Calculations on an O vacancy with added 2 H near the interface of SiO2 on Si(001) (model 3) (5.6 Å into the amorphous SiO2 from interface 1) with r2SCAN (remark: one site in one model; includes a wider rearrangement of the stack; not checked against measurements) yield an energy of passivation with H2 molecules as the source or sink of atoms (EF midway between the Si VBM and CBM, negative if exothermic) of -1.23 eV.

With HISS, we obtain for a Si vacancy with added H near the interface of pseudomorphic Si0.75Ge0.25 on Si(001) (3.4 Å into the Si0.75Ge0.25 from interface 1) (remark: one site in one model; a nearby site is lower; a lower state of another sort isn't counted; not checked against measurements) a ΔE(passivation) with H2 molecules as the source or sink of atoms, for εF at midgap in Si0.75Ge0.25 (negative values exothermic) of -0.99 eV.

Calculations on W_Ga-H complex near the a-HfO2/a-InGaZnO4 interface (2.8 Å into the amorphous InGaZnO4 from interface 1) with HISS (remark: one site in one model; includes a wider rearrangement of the stack; an unsure charge correction; its depth differs with its charge; not checked against measurements) yield a passivation reaction energy at the midgap Fermi level of amorphous InGaZnO4, chemical potential set by H2 molecules (negative if exothermic) of -1.90 eV.

With r2SCAN, we obtain for an O vacancy with added 2 H near the interface of orthorhombic Hf0.5Zr0.5O2(100) on amorphous SiO2 (5.9 Å into the orthorhombic Hf0.5Zr0.5O2 from interface 1) (remark: one site in one model; not checked against measurements) an energy of the passivation reaction with H2 molecules (negative if exothermic), Fermi energy at mid-gap of o-phase Hf0.5Zr0.5O2 of -0.34 eV.